Computed values

compound; space group; system; theory; remark; result
monoclinic zirconia; P21/c; La_{Zr}–Si_{Zr} center, charge 0, spin 1/2, about C1 symmetry, nucleus: Zr with 7 O at 2.08 to 2.27 Å, 2.27 Å from the atom with the most spin; PBEsol on HSE06 geometries; a lower, rearranged state exists; "quadrupole coupling eQVzz/h of ⁹¹Zr -35.9 MHz; net spin on the atom (in its Voronoi cell) -0.011 electrons"
the reaction CHCHCCHO* + O* → CHCHCCO* + OH* on Ir(100); -; -; RPBE//rev-vdW-DF2; not checked against measurements; reaction energy (each species adsorbed separately) -0.22 eV
hydroxylated wurtzite ZnO(0001), with 5.6 bridging OH per nm²; -; reaction OH* + NH3 → NH2* + H2O (surface group's replacement), 1.08 nm² cell; r²SCAN+rVV10; "not checked against measurements; the polar slab has an unscreened field"; adsorption energy before reaction (negative if bound) -1.12 eV
C diffusion along the coincidence interface of Cu(111) with two sheets of 2H-MoS2; -; matched at 19:12 surface cells, rotated by 6.6°, MoS2 strained by -0.2% and -0.2%; RPBE+D4; "the same calculation in r2SCAN missed its lab check; an idealized interface"; segregation energy from its most stable site in bulk Cu (negative if bound) -0.21 eV
surface reaction CoH(PF3)4(ads) → Co(PF3)4(ads) + H(ads) on Co/Si-terminated CoSi(100) initially covered with 5.1 P adatoms per nm²; -; 1.56 nm² cell; harmonic transition-state theory on RPBE//rev-vdW-DF2; -; log10 of the reaction probability per collision from the gas (300 °C) -21.4
low-cristobalite SiO2(101) (single-silanol coverage: 4.9 nm⁻²); -; band of the symmetric C-H stretch of CH3 bonded to Si (2 modes per cell) at the reacting site after the step O-H* + SiMe3(NEt2) → O-SiMe2(NEt2)* + CH4, 1.6 nm² cell; DFT (PBEsol); "such values missed their lab check in r2SCAN+rVV10; the product may have lower forms"; harmonic wavenumber (intensity-weighted mean) 2952 cm-1
amorphous InGaZnO4 of low density (5.24 g/cm³); -; "O atom (neighbours Ga at 1.83 Å (which has 4 O), In at 1.99 Å (4 O), Zn at 2.04 Å (4 O); 2.85 Å from the defect) at an O vacancy (charge 0; the missing O was bonded to 2 In and 1 Zn; nearest metals In at 1.8 Å, Zn at 2.1 Å, In at 2.5 Å, Ga at 3.1 Å and Ga at 3.6 Å), 1 eV broadening, energy scale calibrated to ZnO's measured peak"; LAK with a full core hole on r²SCAN geometries; "such values missed their lab check; a learned potential made the glass"; "onset of the O K-edge absorption (where the cross-section reaches 0.25 Mb) 530.59 eV; centroid of the O K-edge absorption (over 528 to 548 eV) 538.40 eV; peak energy of the O K-edge absorption (1st of 4 peaks) 531.1 eV; peak energy of the O K-edge absorption (2nd of 4 peaks) 534.9 eV; peak energy of the O K-edge absorption (3rd of 4 peaks) 538.9 eV; peak energy of the O K-edge absorption (4th of 4 peaks) 541.1 eV"
zinc selenide; -; Va_{Se}–Va_{Zn} center, charge -2, atom: Se with 3 Zn at 2.38 to 2.39 Å, 2.3 Å from the defect; PBEsol ΔSCF on r²SCAN geometries; such values missed their lab check, which had only other elements; core-level Se 3d binding-energy shift (relative to the perfect crystal) -1.25 eV
RhCl(PF3)2(ads) on Al-precovered Rh(211) with an Al areal density of 5.6 × 10^14 cm⁻²; -; 1.78 nm² cell; RPBE//rev-vdW-DF2; "the same calculation in rev-vdW-DF2 missed its lab check on clean surfaces; an adsorbed state may be short-lived; it may split as it lands; a bond is so stretched that an adsorbate may be little more than its pieces; the clean surface was searched harder than the layer"; change in adsorption energy from the clean surface (positive if weaker) 0.05 eV
reaction Ti(N(CH3)2)4* + H* → Ti(N(CH3)2)3* + HN(CH3)2* on Si-terminated C54-TiSi2(111) precovered with 13.2 H per nm²; -; 1.82 nm² cell; optB88-vdW//rev-vdW-DF2; "the same calculation in rev-vdW-DF2 missed its lab check on clean surfaces' barriers; the surface itself rearranges; the layer rearranges into a lower form than its reference; the layer has a lower arrangement that the search missed; the search may have missed a lower arrangement of the layer; may include a further rebuilding of the surface"; activation barrier from the separately adsorbed reactants 2.04 eV
the first transition state in the aqueous cleavage of the Ge-Ge bond of Ge(GeH3)(OH)2-GeH3 (a cluster model of germanium) by OH⁻; -; "6 further explicit waters, etchant at 1 mol/L, associative path; at this point: Ge-O forms and H transfer"; B3LYP-D4/C-PCM; -; "Ge-Ge distance (bond to the leaving group) 2.440 Å; magnitude of the imaginary frequency 879 cm-1; Ge-O distance (forming bond) 2.884 Å; angle between the forming bond and the bond to the leaving group 76 degrees"
HF2⁻-mediated Si–O bond scission in the SiO2 model cluster SiF3-OSiH3 in water; -; 2 further explicit waters, etchant at 1 mol/L, associative path; r²SCAN-D4/SMD//B3LYP-D4; "this method missed its lab check; no saddle was found, so a constrained structure stands in for it"; Gibbs energy of the first transition state relative to the separated reactants (Si-F forms, 25 °C) 23.7 kJ/mol
single Pt adatom at a densely packed step edge of W(110); -; -; transition-state theory on PBEsol with r²SCAN+rVV10's prefactor; the same calculation in r2SCAN+rVV10 missed its lab check on barriers; "rate per path of descending the step by a hop (25 °C) 2.4 s⁻¹; rate per path of descending the step by a hop (100 °C) 490 s⁻¹; rate per path of descending the step by a hop (250 °C) 210000 s⁻¹; rate per path of descending the step by a hop (400 °C) 5.9e+06 s⁻¹"
wurtzite AlN with 16.7% Zn and 16.7% Zr on the cation sublattice; -; (0001) film at -1% biaxial strain, one quasi-random Al32Zn8Zr8N48 cell, uniform polarization reversal through the layered hexagonal structure; HSE06 on r²SCAN+rVV10 geometries; -; theoretical band gap (at the transition state) 2.02 eV
V_O with 2 added H near the a-La2O3/a-SiO2 interface; -; 1.8 Å into the amorphous La2O3 from interface 1; HISS; "one site in one model; the defect moves or rebonds away from this site; a lower structure may be missing; includes a wider rearrangement of the stack; not checked against measurements"; binding energy (positive if bound) relative to 2 free H atoms (charge +2 before and after) 5.03 eV
product-complex minimum on the gas-phase potential energy surface for the protolysis Hf(CH3O)4 + PH3 → Hf(CH3O)3(PH2) + CH3OH; -; singlet; ωB97M-V//ωB97X-D3(BJ); not checked against measurements; enthalpy at 298 K relative to the separated reactants 55.1 kJ/mol
reaction Hf(MeCp)2(NH3)* → Hf(MeCp)(NH3)* + (MeCp)* on Hf/N-terminated HfN(100); -; -; optB88-vdW//rev-vdW-DF2; this method puts whole depositions too far uphill; reaction energy (each species adsorbed separately) -0.68 eV
gaseous SiH2(OMe); -; name: dihydrido(methoxo)silicon; binary-encounter-Bethe (BEB) theory on G0W0 levels//ωB97X-D3(BJ); not checked against measurements; electron energy at the peak of the ionization cross section 72 eV
amorphous InGaZnO4 with an amorphous SiO2 overlayer (model #2); -; "Si atom (bonded to 3 O at 1.59 to 1.60 Å and 1 F at 1.61 Å; bonded to the added F; 3.4 Å into the amorphous SiO2 from the interface) at an O vacancy with added 2 F (charge 0; 1.8 Å into the amorphous SiO2 from the interface) in a stack"; r²SCAN ΔSCF on HSE06 geometries; "atoms' shifts narrowly missed their lab check; one small model of the interface; the frozen core made Si's shifts 12% too large in test molecules"; core-level Si 2p binding-energy shift (relative to the same atom without the defect) 1.10 eV
ordered Hf0.5Zr0.5O2; Pc; S_{O}, on the O site with 2 Hf + 2 Zr neighbours at a mean 2.19 Å, net spin 0 μB at charge +4 and 1 μB at charge +3, in a metastable form at charge +3; HISS; "it has rearranged away from the named sites; one charge is never the lowest (negative U); the carrier changes its orbital on the way; one vibration describes it poorly; an unsure charge correction; other motions may carry the capture; such barriers missed their lab check, and real ones can be far lower"; Marcus capture barrier (electron capture at charge +4) 0.00 eV
MgCl2 (10-14); -; reaction Mg* + Cl* + CH3SH(g) → Mg(SCH3)* + HCl(g) at a top Mg atom (originally bonded to 5 Cl), 1.56 nm² cell; r²SCAN+rVV10; not checked against measurements; reaction energy of the ligand's uptake 0.63 eV
amorphous In-Ga mixed oxide with a molar In-to-Ga ratio of 1:5; -; O atom (bonded to 1 In and 2 Ga at 1.88 to 2.08 Å), defect-free, quenched sample 8; HSE06 on r²SCAN geometries; "such values missed their lab check; a learned potential made the glass"; quadrupole coupling C_Q of ¹⁷O 6.31 MHz
silicon; -; Zn_{Si}–Co_{i} center, net spin 0 μB at charge +1 and 1 μB at charge 0; HISS; "may be a broken-symmetry spin state; the spin is unsure; this method missed its lab check"; "transition level above valence band (+1/0) 0.19 eV; transition level below conduction band (+1/0) 1.23 eV"
gas-phase dissociative electron attachment e⁻ + SeCl(OSiMe3) → Se(OSiMe3)⁻ + Cl; -; -; B2GP-PLYP-D3(BJ)//ωB97X-D3(BJ); not checked against measurements; thermochemical threshold energy at 0 K 0.59 eV